formula & space group & system & functional & remark & surface formation energy [J/m²] \\
\hline
Ba$_2$PbTaO$_6$ & R$\bar{3}$ & (10$\bar{1}$1) surface plane & DFT (LDA) & perhaps lowered by a distortion & 0.5 \\
In$_2$B$_3$Se$_3$ & P$\bar{1}$ & (010) surface plane & DFT-r2SCAN & - & 0.1 \\
NaSnP & P63mc & (0001) surface & r2SCAN+rVV10 & may be polar & 0.8 \\
LaAsF & Cmce & (310) surface plane & DFT-r2SCAN & perhaps lowered by a distortion & 0.5 \\
NiCr$_2$GeO$_6$ & R3 & (0001) surface plane & r2SCAN+U & - & 1.6 \\
LiNiAl2 & Fm-3m & (111) surface, no spin & DFT-r2SCAN & - & 1.4 \\
NbSb$_3$O$_7$ & P$\bar{1}$ & (110) surface plane & DFT-r2SCAN & - & 0.1 \\
Cs$_2$MgSnTe$_4$ & C2/c & (100) surface plane & r2SCAN+rVV10 & - & 0.3 \\
Cu$_2$ZnSiTeS$_3$ & Cm & (111) surface plane & DFT-r2SCAN & - & 0.5 \\
HgS & Pnma & (011) surface plane & DFT-r2SCAN & - & 0.2 \\
CsSrAsSe$_4$ & Pnma & (100) surface plane & r2SCAN+rVV10 & - & 0.2 \\
Pb$_4$La$_4$Ti$_7$O$_{24}$ & P3 & (10$\bar{1}$1) surface plane & DFT-r2SCAN & - & 1.1 \\
NaAuS & C2/m & (310) surface plane & DFT-r2SCAN & - & 0.3 \\
PbTh$_7$O$_{16}$ & Fm$\bar{3}$m & (331) surface plane & DFT-r2SCAN & - & 1.1 \\
La$_4$Sn$_3$ & I$\bar{4}$3d & (411) surface plane & DFT-r2SCAN & - & 1.0 \\
Bi$_2$Sb & I4/mmm & (101) surface plane & r2SCAN+rVV10 & - & 0.5 \\